Computed values

compound & system & theory & remark & parent-crystal ΔE vs. bulk monoclinic (P21/c) [meV per cation] \\
\hline
a free-standing (101) film of 5 cation layers cut from tetragonal (P42/nmc) Hf0.5Zr0.5O2 & indexed on a 3.6 × 3.6 × 5.2 Å cell, Hf and Zr in alternate planes, with 4 × (O added as a peroxide) on each face per 45 Å² cell & r²SCAN+rVV10 & not checked against measurements & 94.9 \\
vacuum-separated HfO₂ (011) slab containing 5 cation planes and constructed from the antipolar orthorhombic structure (space group Pbca) & indexed on a 10.0 × 5.2 × 5.0 Å cell, bare & r²SCAN+rVV10 & not checked against measurements & 24.0 \\